We ran HISS on amorphous indium zinc oxide (1:5 In:Zn) with one O replaced by F (E_F = E_C, with ½F2 and ½O2 as reference states) (remark: a learned potential made the glass; not checked against measurements) and found that its standard deviation of the defect formation energy across sites (q = +1) is 0.35 eV.
When an unsupported (101) thin film of I41/amd anatase TiO2 with a thickness of 4 metal-atom layers (2×1 supercell, 2 HF adsorbed on each surface per 39 Å² cell) is calculated with one-shot HSE06 on r2SCAN+rVV10 orbitals and geometries (remark: not checked against measurements; these methods wrongly put other TiO2 phases below rutile), the excess energy over bulk rutile (space group P42/mnm) and isolated HF at 0 K is -219.6 meV per cation and the ΔE_bulk of the parent crystal vs. rutile (P42/mnm) is -90.5 meV per cation.